First-principles data

At the DFT-PBEsol level, As1 In2 Sb1 (P-4m2, no. 115) shows a formation energy of -0.1 eV per atom.
At the MACE-MPA-0 (machine-learned potential) level, CoNiTe4 (P-3m1) (1 + 1 superlattice) shows a formation energy of -0.2 eV per atom.
According to DFT-PBE, barium strontium zirconium oxide (BaSrZr2O6) (P4/mmm, no. 123) has a formation energy of -3.3 eV per atom.
According to DFT-PBEsol, CdMg3S4 (Cm) has a formation energy of -1.2 eV per atom.
Experiment gives HfCl4 (P2/c) a formation enthalpy of -236.66 kcal/mol (298 K, chlorination calorimetry). At the PET-OMAD-S+D3(BJ) (machine-learned potential) level, hafnium chloride (HfCl4) (P2/c, no. 13) shows a formation energy of -1.9 eV per atom.
At the SCAN level, S1 Se1 Zn2 (Pmn21, no. 31) (remark: doubtful: it includes the strain energy of another functional's geometry) shows a formation energy of -0.9 eV per atom.
At the MACE-MPA-0 (machine-learned potential) level, manganese iron germanide (Mn3Fe3Ge2) (P-6m2, no. 187) shows a formation energy of -0.1 eV per atom.
At the PBE+D3 level, In6PNAs4 (Pmm2) (1 + 1 superlattice) shows a formation energy of -0.1 eV per atom.